| Compound | Symmetry | Theory | Remark | Formation energy [eV atom⁻¹] |
|---|---|---|---|---|
| ordered W0.5Mo0.5N | P3m1 | DFT (PBE) | - | -0.1 |
| Fe4 Hf1 Y1 | F-43m | DFT (r2SCAN) | doubtful: it includes the strain energy of another functional's geometry | -0.1 |